Calculated properties

- LaInS3 [Cmc2_1]: r2SCAN meta-GGA orientationally averaged effective hole mass (harmonic average) 0.867 m₀
- Sc2MnS [Cmcm]: PET-OMat-S (machine-learned potential) (remark: doubtful: it relaxed to a cell whose proportions differ from the given one's by over 8%) lowest ω_opt(Γ) (< 0 if imaginary) 92.09 cm⁻¹
- HfZrSTeSe2 [Pm], -2.25% biaxial strain in the (100) plane: r2SCAN+D3(BJ) unit cell dimension a 6.429 Å, b 3.701 Å, c lattice constant 6.413 Å, volumetric mass density 6.393 g cm⁻³, mean nearest-neighbour (NN) spacing 2.620 Å, minimum distance from Te to its nearest neighbors 2.872 Å
- InTaNi2 [P4/mmm]: HSE06 hybrid DFT ΘD (elastic) 313.6 K
- güggenite (MgCu2O3), -1% uniaxial strain along [100]: r2SCAN meta-GGA (remark: doubtful: the average over energy may be far from the value at the Fermi level itself, and can even change the other way) DOS within ~0.4 eV of EF 0.348 states/eV per atom
- ZrMo2SnSe8 [P2/m], at 2 GPa: v2-sregTM DOS within ~0.4 eV of EF 0.423 states/eV per atom
- Ag2SnSiTe4 [P1], +3% uniaxial strain along [010]: DFT (PBEsol) maximum first-shell bond length around tellurium 3.251 Å, mean lateral strain ε_lat -1.053 %
- C4H4GaI3N2 [P-1], at 4 GPa: r2SCAN+D3(BJ) calculated band gap Eg 2.23 eV
- Ga3B3As4Sb2 [P3m1]: DFT (PBEsol) volume per atom 19.6 Å3/atom
- AgZnGa2 [Cmcm]: HSE06 hybrid DFT lowest ω_opt(Γ) (< 0 if imaginary) 34.00 cm⁻¹
- C10H12N2O8S2 [P-1], -1% biaxial strain in the (001) plane: r2SCANh calculated band gap Eg 4.77 eV
- LaCuSbS [R-3m]: r2SCAN meta-GGA volumetric mass density 5.830 g cm⁻³, mean nearest-neighbour (NN) spacing 2.701 Å, unit cell dimension a 4.537 Å, c lattice constant 34.15 Å, mean distance d_avg of the 4 nearest atoms from the Cu site 2.634 Å
- Ru4ZnGa5 [P4/mmm]: DFT (PBEsol) formation energy from the elements -0.25 eV atom⁻¹
- DyHO2 [P2_1/m]: HISS net spin moment 1.25 μ_B/atom
- Cu2SiSe4 [I-42m]: SevenNet-0 (machine-learned potential) lowest ω_opt(Γ) (< 0 if imaginary) 46.04 cm⁻¹
- CoPdZnO4 [Imma]: DFT (PBEsol) formation energy from the elements -0.96 eV atom⁻¹
- InGaAl5N7 [R3m]: r2SCAN meta-GGA polycrystalline transverse sound velocity 4.983 km s⁻¹, ΘD (elastic) 736.3 K
- Cs2UI6 [P-3m1]: PET-OMat-S (machine-learned potential) (remark: without LO-TO splitting) highest optical phonon frequency at Γ 142 cm⁻¹
- W3Se5Te [Cm]: rev-vdW-DF2 orientationally averaged effective hole mass (harmonic average) 0.990 m₀
- CH4N2S [P21/c], at 4 GPa: HSE06+D3 calculated band gap Eg 5.23 eV
- EuMg2Ge2 [I4/mmm]: DFT (PBEsol) volumetric mass density 5.275 g cm⁻³, mean nearest-neighbour (NN) spacing 2.750 Å, unit cell dimension a 4.348 Å, c lattice constant 11.52 Å, mean distance d_avg of the 16 nearest atoms from the Eu site 3.463 Å
- SeO2 [P2_12_12_1], +1.2% shear strain between [100] and [001]: rev-vdW-DF2 calculated band gap Eg 3.19 eV
- Sr2Cu3O5 [Cmmm], +1% biaxial strain in the (010) plane: DFT (PBEsol) volume per atom 13.1 Å3/atom
- IrNi3SiGe [P-6m2]: DFT (PBEsol) reflectivity R(λ = 589 nm) 51.09 %, refractive index at 589 nm 2.675, imaginary part of the refractive index at 589 nm 2.893, refractive index at 193 nm 2.158, imaginary part of the refractive index at 193 nm 2.250